Calculated properties

PET-MAD-S 1.6+D3(BJ) (machine-learned potential) predicts that C<sub>5</sub>H<sub>4</sub>N<sub>2</sub>O<sub>3</sub>S<sub>2</sub> (space group P-1) (under 1 GPa) (remark: without LO-TO splitting) has a highest-frequency Γ mode without LO–TO splitting of 3539 cm⁻¹.
PET-OMat-S (machine-learned potential) gives Hf<sub>5</sub>Pd<sub>2</sub> (space group I4/mmm) (remark: without LO-TO splitting) a highest-frequency Γ mode without LO–TO splitting of 156 cm⁻¹.
PET-OMat-S (machine-learned potential) predicts that Ir<sub>2</sub>Rh<sub>3</sub>Ag (space group P3m1) (remark: without LO-TO splitting) has a highest-frequency Γ mode without LO–TO splitting of 222 cm⁻¹.
DFT-LDA gives MoReIrGe (space group F-43m) (remark: without LO-TO splitting) a highest-frequency Γ mode without LO–TO splitting of 217 cm⁻¹.